First-principles data

| Formula | Symmetry | Case | Method | Remark | Result |
|---|---|---|---|---|---|
| diamond cubic Si | - | C_Si–Hᵢ complex, charge 0, spin 1/2, about C3v symmetry, nucleus: Si with 4 Si at 2.34 to 2.36 Å, 3.55 Å from the atom with the most spin, mean of 3 alike | HSE06 | the isotropic part lacks core polarization | isotropic ²⁹Si hyperfine coupling a -35.2 MHz; axial ²⁹Si hyperfine coupling b (A∥ = a + 2b) -3.01 MHz |
| the gas-phase dissociative electron attachment e⁻ + AlH(OH)2 → Al(OH)2 + H⁻ | - | - | r2SCAN-D4//ωB97X-D3(BJ) | not checked against measurements | thermochemical threshold energy at 0 K 2.78 eV |
| dissociative electron capture by gaseous SiH(OH)₃ to give Si(OH)₃ + H⁻ | - | - | r2SCAN-D4//ωB97X-D3(BJ) | not checked against measurements | thermochemical threshold energy at 0 K 3.21 eV |
| the gas-phase ion-pair formation e⁻ + C3H8 → nPr⁺ (rearranged) + H⁻ + e⁻ | - | parent molecule: propane | r2SCAN-D4//ωB97X-D3(BJ) | not checked against measurements | thermochemical threshold energy at 0 K 10.63 eV |
| monoclinic ZrO₂(1̄11), hydroxylated (4.5 bridging OH per nm²) | - | reaction O-H* + HfCl4 → O-HfCl3* + HCl, lateral cell area 1.33 nm², under 10 Pa of gas | transition-state theory on r2SCAN+rVV10 | this method missed its lab check on sticking probabilities; a higher saddle may lie on the way; an unconfirmed saddle; includes a rearrangement of the surface; the saddle covers only part of the step; the saddle may be that of another motion; with estimated vibrations | Arrhenius activation energy of the reaction from the adsorbed state (250 °C) 1.11 eV; log10 of the prefactor of the reaction from the adsorbed state in s⁻¹ (250 °C) 13.2; log10 of the rate constant of the reaction from the adsorbed state in s⁻¹ (250 °C) 2.5 |
| CH adsorbed on Al/Sc-terminated Al3Sc(111) | - | - | rev-vdW-DF2 | - | net Bader charge on the adsorbate -2.04 e; work function change on adsorption (one adsorbate per 1.16 nm²) -0.23 eV; highest harmonic wavenumber of the adsorbate 2923 cm-1 |
| methylated a-SiO₂ (SiOCH model) with 2.8 Si-CH₃ and 1.4 OH per nm² | - | reaction C4H10O3P* + H2O → BuPO3H2 + OH* at a full inhibitor layer of butylphosphonic acid (bound by BuPO3H2 + OH* → PC4H10O3* + H2O; 0.7 per nm²), lateral cell area 1.45 nm², under 10 Pa of gas | transition-state theory on r2SCAN+rVV10 | this method missed its lab check on layers' densities and losses; one patch of a glass that a learned potential made; the products lie above the transition state; the saddle covers only an earlier part of the step; the slab may have a lower form | Arrhenius activation energy of the reaction from the adsorbed state (250 °C) 0.62 eV; log10 of the prefactor of the reaction from the adsorbed state in s⁻¹ (250 °C) 12.0; log10 of the rate constant of the reaction from the adsorbed state in s⁻¹ (250 °C) 5.9; log10 of the reaction probability per collision (250 °C) -5.5 |
| Ta | Im3̄m, no. 229 | relaxed [111] tensile loading at a fixed hydrostatic pressure of −2 GPa, stress and strain measured from equilibrium at that pressure | r2SCAN | the structure may change to another form before the highest stress | distance between the Ta-Ta neighbours that the load stretches most (at 9.4% tensile strain) 3.139 Å; distance between the Ta-Ta neighbours that the load stretches most (at 10% tensile strain) 3.157 Å; distance between the Ta-Ta neighbours that the load stretches most (at 12.5% tensile strain) 3.229 Å; distance between the Ta-Ta neighbours that the load stretches most (at 15% tensile strain) 3.301 Å; distance between the Ta-Ta neighbours that the load stretches most (at 17.5% tensile strain) 3.372 Å |
| aqueous oxidation of the Si-Si bond of SiH(OH)-Si on an edge of a ten-atom cage cut from silicon and capped with H, as on a (100) face (a cluster model of silicon) by peracetic acid | - | explicit solvation by 3 extra H2O, etchant conc. 1 M, nonconcerted oxidation, alternate mechanism to the lowest found | LC-ωPBE-D3(BJ)/SMD//B3LYP-D4 | this method missed its lab check | Gibbs energy barrier at 25 °C (largest rise from the reactants or any minimum reached first) 114.5 kJ/mol |
| CoCp(CO)2 adsorbed on bare Cu2O(111) | - | molecular adsorption, coverage 0.81 nm⁻² | rev-vdW-DF2//r2SCAN+rVV10 | not checked against measurements; the surface is metastable, as it has a lower form; a bond of the surface opens | adsorption energy (negative if bound) -1.41 eV |
| polar o-HfO₂ co-doped on the cation sublattice with Y (6.25%) and Ta (6.25%) | - | (001) epitaxial film, 0% biaxial strain, alloy modeled by one Hf₂₈Y₂Ta₂O₆₄ SQS | r2SCAN+rVV10 | - | volume per cation site 33.30 Å³; mean polar displacement of the anions from their fluorite sites 0.285 Å; mean in-plane stress (positive if tensile) 0.0 GPa |
| regular zinc-oxygen bond near the interface of amorphous SiO₂ on amorphous InGaZnO₄ | - | 0.6 Å into the amorphous SiO2 from interface 1, total charge 0, reaction: among the atoms of Zn-O + NH3, a step that breaks In-O, In-O, Zn-O, Zn-O, Zn-O, Si-N and N-H and forms In-O, Zn-N, Zn-O, Zn-N and O-H | r2SCAN+rVV10 | one path at one site in one model; a more direct path may be much lower; may include a change elsewhere in the stack; not checked against measurements | energy of the transition state relative to the neutral site alone and NH3 in the gas 3.10 eV |
| YPd₂Si₂ (yttrium palladium silicide) | I4/mmm, no. 139 | - | PBEsol | not checked against measurements | Fermi surface area summed over both spins 27.9 Å⁻²; mean Fermi velocity 6.59 ×10⁵ m/s; density of states at the Fermi level 0.459 states/(eV atom) |
| bare Ru(0001) slab | - | reaction Ru(chd)(CO)3 → Ru(chd)(CO)2* + CO* (Ru(chd)(CO)3 = tricarbonyl(1,3-cyclohexadiene)ruthenium) at a full inhibitor layer of acetylacetone (enol) (bound by Hacac → C5H7O2* + ½ H2; 2.5 per nm²), cell footprint 1.57 nm² | r2SCAN+rVV10 | the inhibitors move aside, over an unknown barrier | Bader charge of the reacting C atom at the transition state 0.54 e |
| W | Im-3m | randomly placed interstitial B atoms, 12.0 per 100 lattice sites | PBEsol | - | shortest distance from B to the nearest B 1.75 Å; shortest distance from B to the nearest W 1.96 Å; shortest distance from W to the nearest W 2.49 Å |
| wurtzite GaN | P63mc | Re on Ga's site, in its lowest form at each charge | HSEsol | not checked against measurements | lowest principal value of the elastic dipole (positive if it expands the crystal) (charge 0) 1.9 eV; middle principal value of the elastic dipole (positive if it expands the crystal) (charge 0) 6.7 eV; highest principal value of the elastic dipole (positive if it expands the crystal) (charge 0) 6.7 eV |